Simulation summary

gas-phase dissociation Ir(allyl)2 → Ir(allyl) + allyl | r2SCAN-D4//ωB97X-D3(BJ) (remark: not checked against measurements) | ΔE_diss(0 K): 3.62 eV
gas-phase bond fission of SiFBr3 yielding SiFBr2 + Br | B2GP-PLYP-D3(BJ)//ωB97X-D3(BJ) (remark: not checked against measurements) | ΔE_diss(0 K): 3.87 eV
gas-phase bond fission of Si(O)HBr yielding SiOBr + H | ωB97M-V//ωB97X-D3(BJ) (remark: not checked against measurements) | ΔE_diss(0 K): 3.46 eV
the gas-phase dissociation SbBr2 → SbBr + Br | r2SCAN-D4//ωB97X-D3(BJ) (remark: not checked against measurements) | ΔE_diss(0 K): 2.75 eV
the gas-phase dissociation AlBr3(OMe2) → AlBr2(OMe2) + Br | ωB97M-V//ωB97X-D3(BJ) (remark: not checked against measurements) | ΔE_diss(0 K): 4.58 eV
gas-phase dissociation Si(nPr)(OMe) → Si(nPr) + OCH3 | B2GP-PLYP-D3(BJ)//ωB97X-D3(BJ) (remark: not checked against measurements) | ΔE_diss(0 K): 4.67 eV
splitting of BaS(g) into atomic barium and atomic sulfur | CCSD(T)//ωB97X-D3(BJ) (remark: not checked against measurements) | ΔE_diss(0 K): 4.23 eV
the gas-phase dissociation nHexNH2 → CH3CH2CH2CH2CH2CHNH2 + H, parent molecule: hexylamine | r2SCAN-D4//ωB97X-D3(BJ) (remark: not checked against measurements) | ΔE_diss(0 K): 3.65 eV